Simulation summary

r2SCAN run on Cu3GaO3 (copper gallium oxide) (#12) (remark: the magnetic order is undecided) finished: total magnetic moment per atom = 0.1 μB/atom
r2SCAN run on intermetallic LaHfFe2 (#59) finished: E_form = 0.2 eV atom⁻¹
r2SCAN run on Tc2ZnSi3 (technetium zinc silicide) (#5) finished: total magnetic moment per atom = 0.0 μB/atom
HSE06 run on Ba2PaVO6 (barium protactinium vanadium oxide) (#225) finished: E_form = -3.3 eV atom⁻¹
r2SCAN run on La3Nb2Ge2 (lanthanum niobium germanide) (#129) finished: ρ = 6.72 g/cm^3, signed distance to the hull of all other phases (positive above) = 94 meV atom⁻¹, crystal binding energy relative to isolated atoms = 5.19 eV atom⁻¹, D(E_F) = 0.60 per eV per atom
an optimally tuned hybrid run on CaF2 (Fm-3m) finished: calculated VBM–CBM gap = 12.6 eV [experiment: band gap 12.11 eV (fluorite, 298 K)]
r²SCAN+U+rVV10 run on YNiO(PO4) (#2) finished: maximum local moment m_max = 1.66 Bohr magnetons, μ_0M_s = 0.00 T, ferromagnetic stabilization energy relative to the lowest competing magnetic order = -1 meV per magnetic atom
r²SCAN+rVV10 run on BiGa2O5 (bismuth gallium oxide) (#58) finished: V/N = 11 Å^3/atom